DFT results

When the Cd3Mg2S3Se2(100) surface (space group #44) (8.3 Å thin film) is calculated with GGA-PBEsol, the γ_surf is 0.46 J/m^2.

We ran GGA-PBEsol on the (110) facet of titanium tantalum niobium nitride TiTaNb2N4 (space group #99) (4.3 Å thin film) and found that its γ_surf is 1.41 J/m^2.

We ran optPBE-vdW on the (100) surface of BaYb2NiO5 (space group Immm) (5.5 Å film) (remark: doubtful: it includes the strain energy of another functional's geometry) and found that its γ_surf is 1.46 J/m^2.

We ran SevenNet-0 (machine-learned potential) on the (001) facet of sodium rhenium fluoride NaReF6 (space group #225) (4.2 Å thin film) and found that its γ_surf is 0.14 J/m^2.

We ran vdW-DF2 on the (010) facet of Sr-Mg-Au-Sn compound Sr3Mg2Au3Sn (space group #38) (13.5 Å thin film) (remark: doubtful: it includes the strain energy of another functional's geometry) and found that its γ_surf is 0.93 J/m^2.

When the Eu2CN2Cl2(100) surface (space group #12) (9.4 Å thin film) is calculated with r²SCAN, the γ_surf is 0.78 J/m^2.

When the (110) facet of Nb-Ru compound Nb5Ru3 (space group #123) (4.5 Å thin film) is calculated with GGA-PBEsol, the γ_surf is 2.37 J/m^2.

We ran GGA-PBEsol on the ordered Mg0.6Hg0.4Se(100) surface (space group #119) (4.3 Å thin film) and found that its γ_surf is 0.31 J/m^2.

When the (110) facet of Ti-Pd compound Ti5Pd (space group #123) (6.1 Å thin film) is calculated with GGA-PBEsol, the γ_surf is 1.91 J/m^2.

We ran GGA-PBEsol on the (100) surface of Ca2ZnN2 (space group I4/mmm) (5.3 Å film) and found that its γ_surf is 1.47 J/m^2.

When the (001) facet of Fe-Rh-Al compound FeRh2Al8 (space group #71) (10.7 Å thin film) is calculated with MACE-MPA-0 (machine-learned potential) (remark: not the ground state), the γ_surf is 1.46 J/m^2.

When the (101) facet of hafnium titanium silicide HfTi2Si2 (space group #127) (7.5 Å thin film) is calculated with HSE06 (remark: doubtful: it includes the strain energy of another functional's geometry), the γ_surf is 2.52 J/m^2.

We ran HSE06 on the (110) facet of Sc-Ti-Ir compound Sc3TiIr4 (space group #123) (10.9 Å thin film) (remark: doubtful: it includes the strain energy of another functional's geometry) and found that its γ_surf is 2.13 J/m^2.

We ran GGA-PBEsol on the (11-20) facet of zirconium ruthenium aluminum carbide Zr4RuAlC2 (space group #187) (4.9 Å thin film) and found that its γ_surf is 2.27 J/m^2.

We ran N12 on the (100) facet of beryllium mercury zinc telluride BeHgZn3Te5 (space group #44) (4.3 Å thin film) (remark: doubtful: it includes the strain energy of another functional's geometry) and found that its γ_surf is 0.14 J/m^2.

We ran r²SCAN+SOC on the (100) facet of Au-Ga-Sn compound Au3GaSn (space group #11) (10.9 Å thin film) (remark: doubtful: it includes the strain energy of another functional's geometry) and found that its γ_surf is 0.56 J/m^2.